Crystal & Space group & Functional & Remark & Energy of mixing ΔE$_{mix}$ (reference states: Co$_3$Pt and Mn$_3$Pt, both in space group Pm$\bar{3}$m) [meV per atom] \\
\hline
Co5 Mn1 Pt2 & I4/mmm, #139 & GGA-PBEsol & doubtful & 3.848 \\